{"compound": "Rb2TlBr3", "space_group": "Immm", "system": "on the lattice of K2TlBr3", "method": "DFT (r2SCAN)", "Debye temperature from elastic constants [K]": 129.3}
{"compound": "orthorhombic dicobalt boride", "space_group": "Fddd, #70", "method": "PBEsol+DMFT", "maximum PM-phase persistent d-shell moment [μB]": 0.464, "largest instantaneous d-shell moment m_inst [μB]": 1.498, "quasiparticle mass renormalization": 1.780}
{"compound": "orthorhombic Rh2MnYLa", "space_group": "Pmmm, #47", "method": "DFT (r2SCAN)", "density of states within about 0.4 eV of the Fermi energy [states/eV per atom]": 0.670, "electron spin polarization in an energy window around EF [%]": -16.57, "largest atomic spin magnetic moment [μB]": 4.027}
{"compound": "tetragonal PbCaTe2", "space_group": "P4/mmm, #123", "method": "vdW-DF-cx", "remark": "without LO-TO splitting", "highest phonon wavenumber at q = 0 (without LO–TO splitting) [1/cm]": 166}